ZnSeO4·H2O [C2/c] was studied in DFT-r2SCAN, where its highest polar longitudinal frequency equals 3360 cm-1.
Within DFT-r2SCAN, scandium fluoride (ScF3) [Pm-3m] is found to have a highest polar longitudinal frequency of 672 cm-1.
Y2CoPtO6 [P21/c] was studied in r²SCAN+U and HSE06, where its highest polar longitudinal frequency equals 680 cm-1.
Within DFT-r2SCAN, Cu2ZnSiSeS3 [Cm] is found to have a highest polar longitudinal frequency of 515 cm-1.
Within PBEsol+U, LuMoO4 [C2/c] is found to have a highest polar longitudinal frequency of 818 cm-1.
Ca2N2S [C2/c] was studied in r²SCAN and HSE06, where its highest polar longitudinal frequency equals 442 cm-1.
Within DFT-r2SCAN, Y2Ti2O7 [Cmc21] is found to have a highest polar longitudinal frequency of 897 cm-1.
Within DFT-r2SCAN, La2HfSe5 [Pnma] is found to have a highest polar longitudinal frequency of 222 cm-1.
Within DFT-r2SCAN, huntite-type erbium aluminum borate is found to have a highest polar longitudinal frequency of 1467 cm-1.
hexagonal yttrium oxysulphide was studied in DFT-r2SCAN, where its highest polar longitudinal frequency equals 570 cm-1.
Li2PdP2O7 [Imma] was studied in DFT-r2SCAN, where its highest polar longitudinal frequency equals 1236 cm-1.
LiCo2P3O10 [P21/m] was studied in r²SCAN+U and HSE06, where its highest polar longitudinal frequency equals 1267 cm-1.
FeTi3Sn2(PO4)6 [P1] was studied in r²SCAN+U and HSE06, where its highest polar longitudinal frequency equals 1258 cm-1.
Within r²SCAN and r²SCAN+rVV10, CdIn4P4S [R3m] is found to have a highest polar longitudinal frequency of 345 cm-1.
Within r²SCAN and r²SCAN+rVV10, Ga2Te2S [Imm2] is found to have a highest polar longitudinal frequency of 403 cm-1.
Within r²SCAN and r²SCAN+rVV10, NbS4 [C2/c] is found to have a highest polar longitudinal frequency of 535 cm-1.
AlBS3 [Cmc2_1] was studied in r²SCAN and r²SCAN+rVV10, where its highest polar longitudinal frequency equals 787 cm-1.
AgScW2O8 [C2/c] was studied in DFT-r2SCAN, where its highest polar longitudinal frequency equals 912 cm-1.
pyrochlore Lu2Ru2O7 was studied in PBEsol+U, where its highest polar longitudinal frequency equals 701 cm-1.
CaCoP2O7 [P-1] was studied in r²SCAN+U and HSE06, where its highest polar longitudinal frequency equals 1242 cm-1.
Within DFT-r2SCAN, hardystonite (Ca2ZnSi2O7) is found to have a highest polar longitudinal frequency of 1091 cm-1.
Within DFT-r2SCAN, orthorhombic MgGeN2 [Pna21] is found to have a highest polar longitudinal frequency of 834 cm-1.
Within DFT-r2SCAN, La4NS3Cl3 [P63mc] is found to have a highest polar longitudinal frequency of 505 cm-1.
SrVF6 [P-1] was studied in r²SCAN+U and HSE06, where its highest polar longitudinal frequency equals 734 cm-1.
Within DFT-r2SCAN, AuAlS2 [R-3m] is found to have a highest polar longitudinal frequency of 504 cm-1.
Sr2Mn2OSe2F2 [I4/mmm] was studied in r²SCAN and HSE06, where its highest polar longitudinal frequency equals 500 cm-1.
Within DFT-r2SCAN, Sr2MgCrN4 [Pmmn] is found to have a highest polar longitudinal frequency of 951 cm-1.
lithium hexafluorozirconate (Li2ZrF6) [C2/c] was studied in DFT-r2SCAN, where its highest polar longitudinal frequency equals 684 cm-1.
Within DFT-r2SCAN, Ba3Lu2O6 [I4/mmm] is found to have a highest polar longitudinal frequency of 648 cm-1.
Within DFT-r2SCAN, SrNb4O11 [P6_322] is found to have a highest polar longitudinal frequency of 869 cm-1.
palladium dioxide (PdO2) [P-3m1] was studied in r²SCAN and r²SCAN+rVV10, where its highest polar longitudinal frequency equals 638 cm-1.
Within r²SCAN and r²SCAN+rVV10, C3H3CsN2O3S [P2_1/c] is found to have a highest polar longitudinal frequency of 3331 cm-1.